{"formula": "Ti(CH3)Cl3 on Si-terminated C54 TiSi2(111) with 17.6 preadsorbed H atoms per nm²", "case": "simulation cell of 1.36 nm² in the surface plane", "xc": "RPBE//rev-vdW-DF2", "remark": "the layer has a lower arrangement that the search missed; the search may have missed a lower arrangement of the layer; may include a further rebuilding of the surface; a rough estimate, and no saddle; the path's top lies elsewhere", "energy to press the molecule through the layer, relative to the gas [eV]": 1.51}
{"formula": "Ni(CH2CHCH2)2 adsorbed on Si-terminated NiSi2(111) precovered with 7.8 Cl per nm²", "case": "1.15 nm² cell", "xc": "optB88-vdW//rev-vdW-DF2", "remark": "a rough estimate, and no saddle; the path's top lies elsewhere", "energy to press the molecule through the layer, relative to the gas [eV]": 1.66}
{"formula": "MoCl5 on Mo3Si(110) with Si termination and an Cl precoverage of 7.4 per nm²", "case": "simulation cell of 1.35 nm² in the surface plane", "xc": "RPBE//rev-vdW-DF2", "remark": "a rough estimate, and no saddle; the path's top lies elsewhere", "energy to press the molecule through the layer, relative to the gas [eV]": 4.18}
{"formula": "Sc(N(CH3)2)3 adsorbed on Al/Sc-terminated Al3Sc(111) precovered with 5.4 C2H5 per nm²", "case": "simulation cell of 2.03 nm² in the surface plane", "xc": "r²SCAN+rVV10//rev-vdW-DF2", "remark": "a rough estimate, and no saddle; the path's top lies elsewhere", "energy to press the molecule through the layer, relative to the gas [eV]": 0.98}
{"formula": "Al(CH3)3 adsorbed on Al-terminated γ-TiAl(110) precovered with 6.6 I per nm²", "case": "1.37 nm² cell", "xc": "r²SCAN+rVV10//rev-vdW-DF2", "remark": "may include a further rebuilding of the surface; the slab's lower magnetic state isn't used; a rough estimate, and no saddle", "energy to press the molecule through the layer, relative to the gas [eV]": 1.61}
{"formula": "SiH3N(CH3)2 adsorbate on CoSi2(111) (Si termination) precovered with acetylacetonate at 3.4 nm⁻²", "case": "1.49 nm² cell, acac: acetylacetonate", "xc": "rev-vdW-DF2", "remark": "the layer has a lower arrangement that the search missed; a rough estimate, and no saddle; the path's top lies elsewhere", "energy to press the molecule through the layer, relative to the gas [eV]": 0.75}
{"formula": "SiH3CH3 on the N(CH3)2-modified TaSi2(10-12) slab (silicon termination, initial N(CH3)2 surface density 3.9 per nm²)", "case": "simulation cell of 1.53 nm² in the surface plane", "xc": "rev-vdW-DF2", "remark": "a rough estimate, and no saddle", "energy to press the molecule through the layer, relative to the gas [eV]": 0.21}
{"formula": "SiH3CH3 adsorbed on Ru/Si-terminated CsCl-type RuSi(110) precovered with 8.2 CH3 per nm²", "case": "simulation cell of 0.97 nm² in the surface plane", "xc": "RPBE//rev-vdW-DF2", "remark": "a rough estimate, and no saddle; the path's top lies elsewhere", "energy to press the molecule through the layer, relative to the gas [eV]": 1.61}